Computed values

r2SCAN+rVV10 run on ε-InSe [P-6m2] finished: theoretical density = 5.47 g/cc, decomposition energy ΔEd (compound minus competing phases) = -42 meV per atom, energy of cohesion = 3.33 eV per atom; vs observed: InSe (phase not stated): density 5.55 g/cm³
DFT-r2SCAN run on Sn₃Ni₂Ho₃ [Cmcm] finished: theoretical density = 9.29 g/cc, decomposition energy ΔEd (compound minus competing phases) = 3 meV per atom, electronic DOS g(EF) = 0.35 per eV per atom